Simulation summary

Task: estimate the r²SCAN+rVV10 result for stannite-type CdCu2SiTe4.
Answer: density 5.86 g/cm³, energy above competing phases 6 meV/atom and cohesive energy 3.26 eV/atom
When it is measured, the density is 5.86 g/cm³ (stannite, 300 K, X-ray).

Q: What does r2SCAN meta-GGA give for MgAgAs-type PtLuSb?
A: The density is 11.93 g/cm³, the energy above competing phases is -217 meV/atom and the cohesive energy is 5.50 eV/atom.

Q: What does r²SCAN+rVV10 give for triclinic Tc3O8F5 (P-1)?
A: The density is 4.19 g/cm³, the energy above competing phases is 23 meV/atom and the cohesive energy is 4.65 eV/atom.

Task: estimate the DFT (PBEsol) result for ThPtSi (P63mc).
Answer: density 12.17 g/cm³ and states at Fermi level 0.50 per eV per atom